amorphous Ga-Zn oxide (Ga:Zn = 5:1), O atom (bonded to 2 Ga and 1 Zn; 3.32 Å from the defect) (the higher in shift of 2 such) at an O vacancy holding one H (charge -1; as H on metal; the missing O was bonded to 3 Ga; nearest metals Ga at 1.3 Å, Ga at 2.0 Å, Ga at 2.4 Å, Ga at 3.0 Å and Ga at 3.5 Å) by r2SCAN meta-GGA (remark: not checked against measurements; a learned potential made the glass; metals trap two of the electrons, and in HSE06 such forms are almost never as stable as charge +1; without the cell's charged background, about 0.2 eV higher per unit of positive charge; with the core hole its sign may differ) => O 1s binding energy shift in the initial-state approximation, relative to the O mean in the pristine film 0.29 eV, initial-state O 1s core-level binding energy shift relative to the same atom in the defect-free structure -0.01 eV
amorphous SiO₂ with 4.1 OH/nm², HfCl4 adsorbed on a full inhibitor layer of 2,2,6,6-tetramethyl-3,5-heptanedione (enol) (bound by Hthd + OH* → C11H19O2* + H2O; 1.4 per nm²), 1.45 nm² cell by r2SCAN+rVV10 (remark: one patch of a glass that a learned potential made; the reference layer relaxed to a lower form; the slab has a lower form) => closest approach of the molecule's Cl to any surface H atom 2.21 Å, minimum Hf(molecule)–O(inhibitor) distance 2.08 Å, height of the precursor's Hf relative to the undisturbed layer's topmost non-H atom -1.0 Å, net Bader charge on the adsorbed molecule -0.10 e
Ir_i in a-SiCN:H ([H] = 39 at.%), charge +1, mean over cells by DD-PBE0 on r2SCAN geometries (remark: not checked against measurements; the glass is a bond-switching model; a lower path may be missing) => migration barrier over 10 Å from the lowest-energy site 4.20 eV
substrate-free Hf₀.₅Zr₀.₅O₂ film 8 cation layers thick, cut parallel to the (001) plane of the tetragonal P42/nmc crystal, indexed on a 3.6 × 3.6 × 5.2 Å cell, Hf and Zr in alternate planes, with 2 × (O replaced by 2 F) on each face per 26 Å² cell by r2SCAN+rVV10 (remark: not checked against measurements; the film left that phase as it relaxed, and what it became depends on the search) => average Bader charge per cation in cation layer 1 from each surface, both sides averaged 2.79 e, average Bader charge per cation in cation layer 2 from each surface, both sides averaged 2.67 e, average Bader charge per cation in cation layer 3 from each surface, both sides averaged 2.69 e, average Bader charge per cation in cation layer 4 from each surface, both sides averaged 2.68 e
the transition state of the gas-phase ligand exchange Ni(CH2CHCH2)Cp + AlI3 → NiCpI + Al(CH2CHCH2)I2, singlet path, step 1 of 2 by ωB97X-D3(BJ) (remark: spin-contaminated) => modulus of the imaginary frequency ω‡ 97 cm⁻¹, length of the additional Ni-Al bond between the two reactants 2.80 Å, Mayer bond order for the additional inter-reactant Ni-Al bond 0.17, sum of Hirshfeld charges on the atoms of the first reactant 0.32 e, magnitude of the net spin population on the first reactant's atoms 0.00
Σ5 (001) twist grain boundary in rock-salt HfN by RPBE (remark: not checked against measurements) => grain boundary energy per unit area 1.786 J m⁻²
the reaction Al(CH3)ClF* → Al(CH3)F* + Cl* on Al-terminated Al3Ta(110) by RPBE//rev-vdW-DF2 (remark: this method puts whole depositions too far uphill) => reaction energy at infinite separation of the adsorbed species 0.42 eV
reaction NH* → H* + N* on Sc/Si-terminated ScSi(010) (axes c < a < b) by RPBE//rev-vdW-DF2 (remark: not checked against measurements; the program warned about an electronic state) => reaction energy at infinite separation of the adsorbed species 0.07 eV
orthorhombic Y₃Pt₂Ga₉ [Immm], r2SCAN structure, axes a < b < c by r2SCAN + SOC => average Fermi velocity 6.49 ×10⁵ m/s
bare Cu(111) surface, band of the antisymmetric Hf-Cl stretch of Cl bonded to Hf (2 modes per cell) at the reacting site after the step HfCl4 → HfCl3* + Cl*, 0.9 nm² cell by DFT (PBEsol) (remark: not checked against measurements; the product may have lower forms) => IR intensity per cell from the dynamic dipole normal to the surface 0.2 km/mol
the gas-phase reaction SiCl(CH3)3 + Si(NH2)4 → Si(CH3)3(NH2) + SiCl(NH2)3, second reactant: a molecular model of an amino group; surface modeled: silicon nitride by PW6B95-D3(BJ)//ωB97X-D3(BJ) (remark: not checked against measurements) => singlet TS enthalpy at 298 K with respect to the isolated reactants (step 2 of 2) 68.0 kJ/mol
otherwise chlorine-terminated Si(001)-2×1 surface, reaction Si(SiH3)4(g) → Si(SiH3)3* + SiH3* (dissociative adsorption) at the two atoms of one dimer (bare Si and bare Si), 2.36 nm² cell by r2SCAN+rVV10 => Si-Si distance at the transition state (a bond that the reaction forms, shorter of two) 2.48 Å, Si-Si distance at the transition state (a bond that the reaction forms, longer of two) 2.81 Å, Si-Si distance at the transition state (a bond that the reaction breaks) 2.48 Å
an adlayer of Cp on Si-terminated tetragonal WSi2(112), 1.66 nm² cell by optB88-vdW//rev-vdW-DF2 (remark: not checked against measurements) => average formation energy per adsorbate at a coverage of 4.2 nm⁻², relative to gas-phase CH₄ and H₂ 5.11 eV, average formation energy per adsorbate at a coverage of 4.8 nm⁻², relative to gas-phase CH₄ and H₂ 5.26 eV
otherwise H-passivated Ge(001)-2×1 surface, reaction Si3H8(g) → SiH(SiH3)2* + H* (dissociative adsorption) at the two atoms of one dimer (bare Ge and bare Ge), 2.56 nm² cell by r2SCAN+rVV10 => d(Si–Ge) at the TS (bond formed) 2.88 Å, d(H–Ge) at the TS (bond formed) 1.70 Å, transition-state interatomic distance of the Si–H bond broken in the reaction 1.72 Å, lower bound on the magnitude of the imaginary frequency at the transition state 118 cm⁻¹
OAc⁻ + Mg DEA channel of gaseous Mg(OAc) by ωB97M-V//ωB97X-D3(BJ) (remark: not checked against measurements) => thermodynamic energy threshold E_thr at 0 K 0.23 eV
monoclinic hafnium dioxide [P2₁/c], F incorporated on the O sublattice complexed with Si incorporated on the Hf sublattice, charge -1, on the O site with 4 Hf at 2.14 to 2.25 Å, atom: F with 3 Hf at 2.17 to 2.27 Å, 3 O at 2.41 to 2.56 Å and 1 Si at 2.69 Å, part of the defect by r2SCAN meta-GGA => net Bader charge on F in the ground state -0.80 e
restructured a-InGaZnO₄ with OH groups after adsorption of 3.4 HCl molecules per nm², removal of one surface atom as H2O(g), 1.16 nm² cell by r2SCAN+rVV10 (remark: not checked against measurements; a rebuilt layer, which a real surface needn't reach; an upper bound; one patch of a glass that a learned potential made) => lowest-energy removal cost among the sites examined, any ligands taken off the surface 0.96 eV
atomic Cl overlayer on the Si-Ti co-terminated (0001) face of Ti₅Si₃, 1.44 nm² cell by rev-vdW-DF2 (remark: not checked against measurements; the surface itself rearranges; the program warned about an electronic state) => E_f per adsorbate at 9.7 nm⁻² (average, referenced to Cl₂(g)) -2.12 eV
4H-SiC [P63mc], As on Si's site next to interstitial H, 4H polytype, charge +1, spin 1/2, on the quasi-cubic site of Si, about Cs symmetry, nucleus: C with 3 Si at 1.89 to 1.91 Å and 1 As at 1.92 Å, 1.92 Å from the atom with the most spin, mean of 2 alike by HSE06 hybrid DFT (remark: this charge is never the stable one) => smallest-magnitude principal component of the carbon-13 HFC tensor 8.49 MHz, A(¹³C) principal value (second largest in magnitude) 8.81 MHz, principal ¹³C hyperfine coupling constant of largest magnitude 27.1 MHz, core-polarization contribution to the ¹³C isotropic hyperfine coupling constant -5.63 MHz
gaseous InMeF⁻, anion of: fluoro(methyl)indium by ωB97M-V//ωB97X-D3(BJ) => spin multiplicity of the ground state 1
bare C54-TiSi2(001), surface Ti atom (bonded to 8 Si, and to C of the adsorbate; level with the adsorbate-free surface's top heavy atom) beside reacted SiHMe3 (split into C3H9Si (on Si and Ti) and H (on Si and Ti)), coverage 0.64 per nm² by r2SCAN+rVV10 (remark: the thin slab distorts; the surface is metastable, as it has a lower form; other products may be lower) => length of the shortest titanium–silicon bond 2.56 Å, Ti-Si bond length (max) 2.87 Å, surface–adsorbate Ti–C bond length 2.60 Å
gas-phase dissociation Ir(MeCp) → Ir + MeCp by ωB97M-V//ωB97X-D3(BJ) (remark: not checked against measurements; includes a large, rough spin-orbit shift) => 0 K bond dissociation energy 2.83 eV
rhombohedral CaIr₃Si₇ [R3̄c], r2SCAN structure by LAK => average Fermi velocity 4.09 ×10⁵ m/s
gas-phase reaction AlCl3(C2H4) → AlCl3 + C2H4 by ωB97M(2)//PBE0-D3(BJ) (remark: this method missed its lab check) => bond strength as the dissociation enthalpy at T = 298 K 53.1 kJ/mol